DFT results

According to r2SCAN+rVV10, NH₂ on the TiN(111) surface passivated by 1 ML of oxygen in the next nitrogen lattice sites, a third of it O-H groups and the rest bare O (not dissociated, surface concentration 1.08E14 cm-2) (remark: not checked against measurements; an idealized termination; at best metastable, as a reacted form is lower in r2SCAN+rVV10; a bond of the surface opens) has an adsorption energy (negative if bound) of -2.04 eV.
According to r2SCAN, B3-type GaN:Zr with cation-site occupancies of 12.5% Zr and 4.17% compensating vacancies (no applied stress, one SQS realization with cell contents Ga₄₀Zr₆N₄₈) (remark: not checked against measurements) has a relative energy (wurtzite phase = 0) of 45.1 meV per formula unit.
At the RPBE level, the Ge–vacancy pair moving on the Nb sublattice in Nb (path: the lowest for long-range travel) (remark: an unconfirmed saddle; the same calculation in PBEsol missed its lab check) shows a pressure derivative of the migration barrier, dE_m/dP of 2.4 Å³, a minimum ∂Em/∂ε_biax over orientations, (110) plane, tensile strain positive of -29 meV/%, a biaxial strain sensitivity of the activation energy for migration, (110) plane, tension positive, signed maximum over orientations of 4 meV/% and a dE_m/dε (uniaxial stress ∥ [100], tensile ε > 0) of -7 meV/%.
At the RPBE + transition-state theory with r2SCAN vibrations level, the Y adatom on Al/Y-terminated D019 Al3Y(10-10) (ideal surface with the energetically preferred termination) (remark: the same calculation in r2SCAN missed its lab check on pure metals' adatoms) shows a base-10 logarithm of the defect diffusion coefficient (cm²/s) parallel to [001] at 300 °C of -17.5, a common logarithm of the surface mass-transport product δD (cm³/s) for diffusion along [001] in stoichiometric material at 100 °C of -52.5, a common logarithm of the surface mass-transport product δD (cm³/s) for diffusion along [001] in stoichiometric material at 300 °C of -37.0 and a common logarithm of the surface mass-transport product δD (cm³/s) for diffusion along [001] in stoichiometric material at 400 °C of -32.8.
At the LAK on r2SCAN geometries level, the 18 Ga atoms in amorphous ternary oxide containing indium and gallium in a mole ratio of 3 to 1 (non-defective cell, melt-quench realization 1) (remark: such values missed their lab check; a learned potential made the glass) shows an overall mean magnitude of the ⁷¹Ga NMR quadrupolar coupling C_Q of 17.6 MHz, a mean absolute ⁷¹Ga C_Q of the 8 GaO4 sites of 20.6 MHz and a mean absolute ⁷¹Ga C_Q of the 10 GaO5 sites of 15.2 MHz.
According to RPBE-D3//r2SCAN+rVV10, atomic F on OH-terminated amorphous Al₂O₃ (7.2 OH nm⁻²) (surface coverage 0.90 /nm²) (remark: not checked against measurements; one small patch, and a learned potential made the glass; the surface is metastable, as it has a lower form; a bond of the surface opens) has an adsorption energy (negative if bound) of -2.52 eV and an adsorption energy E_ads, with ½ E(F₂) as the adsorbate reference of -1.54 eV.
At the harmonic transition-state theory on RPBE//rev-vdW-DF2 level, the elementary step SiIN(C(CH₃)(NCH₃))(CH₃)* → SiI* + Me-amd* over Si-terminated RhSi(011) (structure type MnP, b < a < c setting) (Me-amd: N,N'-dimethylacetamidinate) shows a log10 of the rate constant of the forward reaction in s⁻¹ at 200 °C of 6.4, a log10 of the rate constant of the forward reaction in s⁻¹ at 300 °C of 7.6 and a log10 of the rate constant of the forward reaction in s⁻¹ at 400 °C of 8.4.
According to scalar-relativistic r2SCAN, an isolated pair of neutral Si and Cs atoms (lowest electronic state found) has an energy separation of the two lowest-lying electronic configurations found at an internuclear distance of 2.6 Å of 0.60 eV.
At the RPBE//r2SCAN+rVV10 level, the reaction O-Hf(C5H5)(NMe2)2* + HCOOH → O-Hf(C5H5)(NMe2)(O2CH)* + HNMe2 (co-reactant's ligand exchange; following O-H* + HfCp(NMe2)3 → O-Hf(C5H5)(NMe2)2* + HNMe2; the grafted Hf is bonded to one O of the surface) on α-cristobalite SiO₂(101) with single silanols (one OH per surface Si) at 4.9 per nm² (surface cell area 1.63 nm²) (remark: not checked against measurements) shows a binding energy before reaction (negative if bound) of 0.05 eV, a reaction energy ΔE, separated reactants → separated products of -1.04 eV, an overall reaction energy at the best site found, separated reactants to separated products of -0.93 eV, an energy of reaction from isolated reactants to adsorbed products, before any product desorbs of -0.31 eV and a product desorption energy of -0.73 eV.
According to r2SCAN+rVV10, a surface Ir atom (bonded to 9 Ir, and to 2 C of the adsorbate; 1.1 Å below the adsorbate-free surface's top heavy atom; one of 2 alike) beside intact adsorbed benzene on Ir(111)-(2×2)-O (θ = 1/4, fcc sites) (at a coverage of 0.98/nm²) (remark: a bond of the surface opens) has a d_min(Ir–Ir) of 2.67 Å, a longest Ir-Ir bond distance of 2.80 Å, a minimum Ir–C bond distance to the adsorbed species of 2.17 Å and a maximum Ir–C bond distance to the adsorbate of 2.30 Å.
At the rev-vdW-DF2 level, aniline adsorbed on θ-TaN(0001), with a full layer of NH in the places of the next N (not dissociated, surface concentration 1.12E14 cm-2) (remark: not checked against measurements; an idealized termination) shows an adsorption energy (negative if bound) of -0.50 eV.
At the rev-vdW-DF2 level, the band of the wag of SiH2 bonded to two Si (mixed with the twist of SiH2 bonded to two Si; one mode per cell) at the reacting site after the step Si2H6(g) → Si2H5* + H* (at the two atoms of one dimer (bare Si and bare Si)) on clean (2 × 1) Si(001) surface (2.4 nm² supercell) (remark: the product may have lower forms) shows a harmonic vibrational frequency of 625 cm^-1.
According to unimolecular rate theory on ωB97M(2)//PBE0-D3(BJ), gaseous Al(CH3)Cl2 (10 Pa in 100 Pa of N2) (remark: the same calculation in ωB97M-V missed its lab check on main-group rates) has a log10 of the upper limit to the total single-step unimolecular decomposition rate in s⁻¹ at 100 °C of -31.4, a log10 of the upper limit to the total single-step unimolecular decomposition rate in s⁻¹ at 200 °C of -21.1, a log10 of the upper limit to the total single-step unimolecular decomposition rate in s⁻¹ at 300 °C of -14.5, a log10 of the upper limit to the total single-step unimolecular decomposition rate in s⁻¹ at 400 °C of -10.1 and a T at which k_uni,max = 0.01 s⁻¹ (upper bound, all one-step unimolecular decomposition channels) of 745 °C.
According to harmonic transition-state theory on RPBE//rev-vdW-DF2, the formation of CH₃CHCHC* and H* from adsorbed CH₃CH₂CHC on (010)-oriented ScSi with Sc/Si surface termination (Miller indices for c < a < b) (remark: the program warned about an electronic state) has a log10 of the rate constant of the forward reaction in s⁻¹ at 200 °C of 5.2, a log10 of the rate constant of the forward reaction in s⁻¹ at 300 °C of 6.6, a log10 of the rate constant of the forward reaction in s⁻¹ at 400 °C of 7.6 and a log10 of the reverse rate constant in s⁻¹ at 300 °C, per site at unit coverages of 5.0.
According to r2SCAN+rVV10, tetrakis(dimethylamido)hafnium adsorbed on a full inhibitor layer of CF3COOH (bound by CF3COOH → C2OF3* + O* + ½ H2; 3.4 per nm²) on bare W(110) (1.48 nm² cell) (remark: the adsorbed precursor is ionized, so this holds only at about one per cell) has a shortest adsorbate–surface H–W distance (H of the adsorbate, W of the surface) of 2.32 Å, a Δz of the precursor's Hf from the undisturbed layer's top heavy atom, positive above it of 1.8 Å and a Q_Bader(adsorbate) of 0.49 e.
According to scalar-relativistic r2SCAN, the Be–Cu pair (neutral atoms, isolated) (lowest state found, E(AB) − E(A) − E(B)) (remark: not checked against measurements) has a pair interaction energy at an interatomic distance of 0.35 Å of 655.0 eV, a pair interaction energy at an interatomic distance of 0.4 Å of 468.1 eV, a pair interaction energy at an interatomic distance of 0.45 Å of 344.2 eV, a pair interaction energy at an interatomic distance of 0.5 Å of 256.6 eV, a pair interaction energy at an interatomic distance of 0.6 Å of 144.2 eV and a pair interaction energy at an interatomic distance of 0.7 Å of 81.84 eV.